DFT results

| Crystal | Symmetry | System | Functional | Result |
|---|---|---|---|---|
| RbCuAlN2 | P-4m2, #115 | (001) biaxial strain, ε = +0.5% | PBEsol | strain along the (001) plane normal -0.280 % |
| Eu5Au2Sb | I4/mcm, #140 | - | PBE+U | magnetic moment per atom 4.6 μ_B/atom |
| LaYH6O6 | P-6 | +1.2% biaxial strain in the (0001) plane | PBEsol | calculated electronic band gap 3.7 eV |
| Pb2ZrTiO6 | P4mm | -3% uniaxial strain along [001], other dimensions held | PBE | strain-induced change in total energy 3.392 meV/atom; axial stress under uniaxial loading (tensile positive) -2.407 GPa |
| ZnInAlO4 | Imma | -4.5% uniaxial strain along [010] | PET-OMat-S (machine-learned potential) | volume per atom 11 Å³/atom |
| Ga3AlN4 | P-43m, #215 | uniaxial strain ε = +1% along [111] | PBE | strain-induced change in total energy 1.216 meV/atom; axial stress under uniaxial loading (tensile positive) 3.515 GPa |
| Ga4Al3Sb7 | R3m, #160 | - | r²SCAN | electron effective mass m* 0.05 m0 |
| MnCoAs2O7 | C2 | - | PBE+U | unit-cell parameter a 6.752 Å; unit-cell parameter b 8.767 Å; c-axis lattice parameter 4.853 Å; β (conventional cell) 102.4 degrees |